Simulation summary

Al$_2$CoO$_8$S (space group Cmmm, #65) (-0.8% (001) biaxial strain) was studied in HSE06, where its lattice constant a equals 5.817 Å, its lattice constant b equals 6.180 Å, its lattice constant c equals 5.500 Å, its density equals 4.585 g/cm³, its mean distance to the nearest neighbour equals 1.705 Å and its shortest distance from Al to its first shell of neighbours equals 1.803 Å.
Ag$_3$BGa$_2$O$_{12}$Zn$_6$ (space group I222, #23) (+2.25% (010) biaxial strain) was studied in r2SCAN, where its volume equals 11.9 Å³/atom.